Simulation summary

Calculations on a pair made of Mg substituting for Hf and Sc substituting for Hf (Mg(Hf)–Sc(Hf)) in monoclinic hafnium oxide (space group No. 14) (charge 0, spin 1/2, about C1 symmetry, nucleus: Sc with 7 O at 2.10 to 2.28 Å, part of the defect, 2.28 Å from the atom with the most spin) with PBEsol on HSE06 geometries yield a net spin within the atom's Voronoi cell of -0.004 electrons. With optB86b-vdW on r2SCAN geometries, we obtain for vacancy-assisted Zn migration in TaN (tantalum nitride) (space group No. 189) (occupying the Ta lattice site, associated with a missing Ta atom) (remark: the same calculation in r2SCAN missed its lab check; may not be converged with the cell's size) an activation energy of diffusion at a fixed vacancy concentration of 4.11 eV. With optB88-vdW//rev-vdW-DF2, we obtain for splitting of Ru(CH2CHCHCH2)(CO)3* into Ru(CH2CHCHCH2)(CO)2* and CO* on the (0001) face of ruthenium with preadsorbed oxygen at 10.1 × 10¹⁴ cm⁻² (surface cell area 1.59 nm²) (remark: the same calculation in rev-vdW-DF2 missed its lab check on clean surfaces' barriers; a ligand is bound by another atom than usual; the barrier may be too high, as the path starts above the reactants' lowest state; the saddle has no imaginary mode on a rigid slab) an activation barrier relative to the adsorbed reactant of 0.33 eV. Calculations on O interstitial in amorphous In-Zn-O (In:Zn = 1:3) (at the position where it settles into a peroxide moiety at charge 0, one O threefold coordinated by Zn at 1.98, 2.04 and 2.42 Å, the other twofold at 1.98 and 2.04 Å) with HISS (remark: a learned potential made the glass; not checked against measurements, and a related check on crystals missed; a single hole may be bound too weakly; one site in one model; includes a lasting rearrangement of the glass) yield a (0/-) charge transition level below the CBM of 0.27 eV, a (-/2-) charge transition level below the CBM of 1.48 eV, a (0/-) charge transition level above the VBM of 2.68 eV and a (-/2-) charge transition level above the VBM of 1.47 eV.